DFT results

When interstitial Mn in diamond cubic Si (space group Fd-3m) (charge 0, spin 3/2, about C3v symmetry, nucleus: Si with 4 Si at 2.35 to 2.36 Å, 4.5 Å from the atom with the most spin, mean of 6 alike) is calculated with DD-PBE0 on HSE06 geometries (remark: the isotropic part lacks core polarization), the isotropic hyperfine constant a(²⁹Si) is 3.07 MHz and the A_dip(²⁹Si) (A∥ = A_iso + 2A_dip) is -0.26 MHz.
We ran HSE06 on a N_i center in β-silicon nitride (charge 0, spin 1/2, about Cs symmetry, nucleus: Si with 5 N at 1.74 to 1.83 Å, 1.83 Å from the atom with the most spin) (remark: the isotropic part lacks core polarization) and found that its isotropic hyperfine constant a(²⁹Si) is 10.6 MHz and its A_dip(²⁹Si) (A∥ = A_iso + 2A_dip) is 0.83 MHz.
When a V_Si-Li_i pair in quartz (silica) (space group P3_221) (charge -2, spin 1/2, about C1 symmetry, nucleus: Si with 4 O at 1.61 to 1.62 Å, 4.21 Å from the atom with the most spin) is calculated with PBEsol on HSE06 geometries (remark: HSE06, which gave the structure, may spread the hole too far; the isotropic part lacks core polarization), the isotropic hyperfine constant a(²⁹Si) is -4.40 MHz and the A_dip(²⁹Si) (A∥ = A_iso + 2A_dip) is -0.56 MHz.
We ran PBEsol on HSE06 geometries on Ti on Si's site next to a vacancy of Si in 4H-SiC (space group P63mc) (4H polytype, charge -2, spin 1, on the hexagonal site of Si and the quasi-cubic site of Si, about Cs symmetry, nucleus: Si with 4 C at 1.83 to 1.91 Å, 1.83 Å from the atom with the most spin, mean of 2 alike, the 3rd highest in isotropic coupling's size of 3 such) (remark: the isotropic part lacks core polarization) and found that its isotropic hyperfine constant a(²⁹Si) is 8.06 MHz and its A_dip(²⁹Si) (A∥ = A_iso + 2A_dip) is -0.45 MHz.